Calculated properties

crystal, space group, functional, remark, formation energy from the elements [eV atom⁻¹]
Ag3CuS2, "I41/a, no. 88", LAK, doubtful: it includes the strain energy of another functional's geometry, -0.23
AlSc4N5, "R-3m, no. 166", GGA-PBEsol, -, -1.91